Calculated properties

monocalcium aluminate (P21/m, No. 11), element: Ca, temperature: 800, vacancies: 2 by PET-MAD, by classical dynamics (remark: an upper limit) => log10 of the Ca tracer diffusion coefficient (or its upper bound) at 800 K with 2% Ca vacancies, from MD with a universal interatomic potential -6.92 cm²/s, log₁₀ σ_Ca (ionic, 800 K, 2% of Ca sites vacant, universal-potential MD, value or upper limit) -1.86 S/cm